compound & case & functional & remark & result \\
\hline
SiI4 adsorbed on bare α-Al2O3(0001) & coverage 0.73 per nm², intact & RPBE-D3//r2SCAN+rVV10 & not checked against measurements; at best metastable, as a reacted form is lower in r2SCAN+rVV10 & adsorption energy, negative when adsorption is favourable -1.00 eV \\
three-pulse thermal ALD process for NiAl with Ni(PF$_3$)$_4$ first, Al(CH$_3$)$_3$ second and H$_2$ third on Al- and Ni-co-terminated NiAl(110) & doses: 10 Pa for 2 s then 100 Pa for 10 s then 100 Pa for 10 s, with 5 s purges & a mean-field microkinetic model on rev-vdW-DF2 (worse than guessing on published processes) & this model missed its lab check; no growth of NiAl, with solid C favoured; that may be false, as this functional puts deposition too far uphill & net growth per cycle (GPC) of Al at 300 °C 0.00 atoms/nm²; net growth per cycle (GPC) of Ni at 300 °C 0.00 atoms/nm² \\
wurtzite ZnO containing 33.3 at.% magnesium relative to total cations & (0001) film at +1% biaxial strain, one quasi-random Zn32Mg16O48 cell, lowest unconstrained path found for polarization reversal in 48 formula units & r2SCAN & not checked against measurements & barrier height for polarization switching 52.1 meV per formula unit \\
h-boron nitride & antimony substitutional on boron (SbB) & DD-RSH-CAM & - & emission linewidth at 300 K for electron capture by the +1 charge state 0.66 eV \\
gas-phase dissociation Si(iBu)F3⁻ → SiF3 + iBu⁻ & - & ωB97M-V//ωB97X-D3(BJ) & not checked against measurements; the ion is at best metastable; a dipole-bound anion wouldn't show in this basis & ΔE of dissociation at 0 K 3.37 eV \\
rhombohedral bismuth(III) telluride & interstitial arsenic ($\mathrm{As_{i}}$), in the growth that favours it most, with chemical potentials relative to the elements of 0 eV for As & r2SCAN+rVV10 with HSE06 band edges & a lower state may be missing; not checked against measurements & formation energy E$_f$ of the defect with charge +3 for a Fermi level at the top of the valence band 0.42 eV; formation energy E$_f$ of the defect with charge +2 for a Fermi level at the top of the valence band 1.02 eV; formation energy E$_f$ of the defect with charge +1 for a Fermi level at the top of the valence band 1.50 eV; formation energy E$_f$ of the defect with charge 0 for a Fermi level at the top of the valence band 2.06 eV; formation energy E$_f$ of the defect with charge -1 for a Fermi level at the top of the valence band 2.57 eV; formation energy E$_f$ of the defect with charge -3 for a Fermi level at the top of the valence band 5.21 eV \\
t-phase ZrO$_2$ (P42/nmc) with 6.25% Gd (cation-site basis) and 1.56% compensating O vacancies (O-site basis) & stress-free, one quasi-random Zr30Gd2O63 cell & r2SCAN+rVV10 & this method missed its lab check & mean static dielectric constant at fixed strain 41.6; ε$_{min}$^S (static, smallest principal value) 21.2; middle principal static relative permittivity at fixed strain 51.3; largest eigenvalue of the static dielectric tensor at fixed strain 52.2 \\
interstitial O near the interfaces of the HfO$_2$/SiO$_2$/Si(001) structure & 1.1 Å into the amorphous SiO2 from interface 1, the upper (001) face of Si against SiO2, bonded to 2 Si at charge 0, bonded to 2 Si at charge -2 & HSE06 & one site in one model; one charge is only metastable; the defect moves or rebonds away from this site; not converged with the cell's size; its depth differs with its charge; this method missed its lab check; includes rebonding & ΔQ (0/-1) 20.5 amu^½ Å \\
SiClOH adsorbed on Si-terminated tetragonal MoSi2(112) & - & rev-vdW-DF2 & - & q$_{Bader}$(ads) -0.02 e; work function shift on adsorption at 1 adsorbate per 1.24 nm² -0.08 eV; highest harmonic wavenumber of the adsorbate 3697 cm^-1 \\
(0001) surface of Al$_{0.25}$Ga$_{0.75}$N, hydrogen-terminated away from the reaction site & reaction NH3(g) + CH3* → NH2* + CH4(g) (exchange with a surface group; the molecule's H atom bonds to the surface group's C atom, and the rest of the molecule stays on the surface) at a surface Ga atom, H on three top atoms in four, a neighbouring Ga bears H, 1.04 nm² cell & transition-state theory on rev-vdW-DF2//r2SCAN+rVV10 & not checked against measurements; one random arrangement of the alloy & log10 of the gas-surface reaction rate in s⁻¹ per free site at a reactant gas pressure of 1 Torr and 700 °C 3.5; log10 of the gas-surface reaction rate in s⁻¹ per free site at a reactant gas pressure of 1 Torr and 900 °C 3.3; log10 of the gas-surface reaction rate in s⁻¹ per free site at a reactant gas pressure of 1 Torr and 1100 °C 3.2; lg(k/s⁻¹), adsorbed state → TS, at 700 °C 5.9; lg(k/s⁻¹), adsorbed state → TS, at 900 °C 7.1; lg(k/s⁻¹), adsorbed state → TS, at 1100 °C 8.0 \\
Mo(110) with one threefold-site O atom per two top-layer Mo atoms (2×1 periodicity) & Si atom (in Cl3Si; bonded to 3 Cl, and to O of the surface) of reacted SiCl4 (split into Cl3Si (on O) and Cl (on Mo)), coverage 0.89 per nm² & r2SCAN ΔSCF on r2SCAN+rVV10 geometries & not checked against measurements; other products may be lower & ΔBE(Si 2p3/2) vs. Si bonded to 4 Cl in gas-phase SiCl$_4$, after adding the work function Φ of the adsorbate-free surface -1.69 eV; silicon 2p3/2 chemical shift (initial-state part, relative to silicon bonded to 4 Cl in SiCl$_4$ vapour, after adding the work function of the surface without adsorbates) 0.17 eV; screening contribution to the Si 2p3/2 binding energy shift with respect to Si bound to 4 Cl in gaseous SiCl$_4$, with the work function of the adsorbate-free surface added -1.86 eV \\
an isolated pair of neutral Sb and Xe atoms & lowest electronic state found, classical scattering by the repulsive part of the potential, Sb striking Xe at rest, by laboratory energy & scalar-relativistic r2SCAN & not checked against measurements & nuclear stopping cross-section S$_n$(E) at E = 193 eV 599 eV Å²; nuclear stopping cross-section S$_n$(E) at E = 578 eV 1110 eV Å²; nuclear stopping cross-section S$_n$(E) at E = 1927 eV 2080 eV Å²; nuclear stopping cross-section S$_n$(E) at E = 5782 eV 3300 eV Å² \\